Computed values

Crystal, System, Theory, Remark, Result
reaction Mo(N(CH3)2)4* + H* → Mo(N(CH3)2)3* + HN(CH3)2* on Mo/N-terminated β-Mo2N(001), -, rev-vdW-DF2, "a lower path, on which other bonds change too, may exist", breaking Mo-N bond distance at the TS 3.78 Å; N-H separation at the saddle point for the nascent bond 1.45 Å; magnitude of the TS imaginary frequency with the slab atoms held fixed 1240 cm⁻¹; net charge on the adsorbate at the saddle point (Bader partitioning) -0.88 e; ΔZPE‡ (forward) -0.05 eV
"surface-bound CH2NH on PtSi (011) in the b < a < c axis setting, Si-terminated", -, RPBE//rev-vdW-DF2, the same calculation in rev-vdW-DF2 missed its lab check on binding energies, "G_ads (harmonic), 10 Pa, 200 °C -0.17 eV; G_ads (harmonic), 10 Pa, 300 °C 0.09 eV; G_ads (harmonic), 10 Pa, 400 °C 0.35 eV"
the gas-phase dissociative ionization e⁻ + SeH(tBu) → Se(tBu) + H⁺ + 2 e⁻, -, PBE0-D3(BJ)//ωB97X-D3(BJ), not checked against measurements, thermochemical threshold at 0 K 16.78 eV
ZB GaAs, "O_i defect, charge 0, C1 symmetry, local vibrational mode: the highest of 2, an asymmetric As-O-Ga stretch", r²SCAN, -, ν_harm(¹⁸O) − ν_harm(¹⁶O) for isotopic substitution of the defect O -43.7 cm⁻¹